rutile-type ruthenia
functional: PBEsol
ρ: 7.17 g/cm^3
N(EF): 0.57 per eV per atom
experimental value: density 7 g/cm³

Be2LiKF6 [I4_1/a, no. 88]
functional: r2SCAN
electronic part of the relative permittivity (εel): 1.78

Al2Nb3C [P4_132, no. 213]
functional: r2SCAN
formation energy from the elements: -0.56 eV per atom

Zn2Rb6O5 [C2/m, no. 12]
functional: r2SCAN+rVV10
total magnetic moment per atom: 0.00 Bohr magnetons per atom

KCN2H [Cm]
functional: HSE06
computed Eg^dir: 5.16 eV

ThCdGe [I4/mmm]
functional: r2SCAN
total magnetic moment per atom: 0.00 Bohr magnetons per atom

Na3VSeS3 [Cc]
functional: r2SCAN+rVV10
total magnetic moment per atom: 0.00 Bohr magnetons per atom

Sr3Hf3O12B2 [P-62m, no. 189]
functional: r2SCAN
remark: without LO-TO splitting
highest optical phonon frequency at Γ: 1378 cm^-1

Al2CaTe4 [C2/c, no. 15]
functional: r2SCAN+rVV10
ρ: 4.24 g/cm^3
energy of cohesion: 3.70 eV per atom

magnesium imide (MgNH) [P4/nmm, no. 129]
functional: r2SCAN, averaged at 300 K
mean hole effective mass mh*: 1.61 m₀

RbPN2 [I-42d, no. 122]
functional: r2SCAN+rVV10
ρ: 4.62 g/cm^3
energy relative to competing phases: -18 meV per atom
energy of cohesion: 4.20 eV per atom

Li3N3Cl2 [C2/m, no. 12]
functional: r2SCAN
electronic part of the relative permittivity (εel): 2.75
lowest optic-mode frequency ω_opt,min: -9 cm^-1
wavenumber of the highest vibrational mode at the Brillouin zone center with TO–LO splitting: 2262 cm^-1
polar coupling factor 1/ε(∞) − 1/ε(0): 0.279

4Hb-tantalum disulphide
functional: r2SCAN
degree of current spin polarization (negative when minority-spin dominated): 0.0 %
minimum directional plasma frequency: 1.09 eV
highest Drude plasma frequency along any direction: 4.25 eV
ρλ: 17.1 10⁻¹⁶ Ω m²
(ρλ)_min (best transport axis): 11.8 10⁻¹⁶ Ω m²
resistivity–mean free path product along the least favorable axis: 178.5 10⁻¹⁶ Ω m²

Re3Tc [P63/mmc]
functional: r2SCAN
total magnetic moment per atom: 0.00 Bohr magnetons per atom

CeCo2B2C [I4/mmm]
functional: r2SCAN
ρph(300 K) along the best-conducting direction (r2SCAN): 33.48 μΩ-cm

Dion–Jacobson layered perovskite rubidium calcium tantalate
functional: DD-r2SCANH with spin-orbit coupling
computed bandgap energy: 4.83 eV

Zr3C [P6_3/mmc, no. 194]
functional: PBEsol
volume: 18.2 Å³/atom

GaCuGe2P4 [I-42m, no. 121]
functional: HSE06
computed Eg^dir: 0.95 eV

thorium orthogermanate (ThGeO4) [P-43m, no. 215]
functional: r2SCAN
electronic part of the relative permittivity (εel): 3.66
lowest optic-mode frequency ω_opt,min: 116 cm^-1
wavenumber of the highest vibrational mode at the Brillouin zone center with TO–LO splitting: 916 cm^-1
wavenumber span over which the real part of the dielectric function ε1 is negative, within 770 to 1250 cm⁻¹: 134 cm^-1

ScI3 [R-3]
functional: vdW-DF-cx
volume: 36.9 Å³/atom

RbPt4Si3 [P4/mmm]
functional: r2SCAN
formation energy from the elements: -0.59 eV per atom

SnCo2Th2 [Cmmm, no. 65]
functional: r2SCAN
ρ: 10.47 g/cm^3
energy of cohesion: 5.27 eV per atom
N(EF): 0.791 per eV per atom

defect chalcopyrite Al2CdTe4 [I-4, no. 82]
functional: r2SCAN+rVV10
DOS effective mass of electrons mde: 0.46 m₀
smallest principal value of the conduction-band effective mass tensor: 0.23 m₀
maximum directional electron effective mass: 0.58 m₀
energy of the next band above the CBM at the same k-point, relative to the CBM: 0.43 eV
hole density-of-states effective mass: 2.06 m₀
hole effective mass in the lightest direction: 0.75 m₀

rhombohedral diarsenic tritelluride, temperature: 600, doping: 20
functional: a relaxation time of 10 fs in r2SCAN with spin-orbit coupling
(S²σ)_max for hole doping (CRTA, τ = 10 fs, T = 600 K): 61.8 μW/(cm K²)